DFT-r2SCAN run on Ba₃Ge₁₅Si₈ [R3c] finished: cell volume per atom = 23.1 Å³/atom
DFT-HSE06 run on ZrLi₂Br₆ [Fddd] finished: calculated VBM–CBM gap = 3.90 eV
DFT-r2SCAN run on Ba₂NaKF₆ [P2₁/m] finished: density = 3.87 g/cm³, cohesive energy = 4.73 eV atom⁻¹
DFT-r2SCAN run on Na₂KAs [Fm3̄m] finished: net magnetic moment μ = 0.00 μB/atom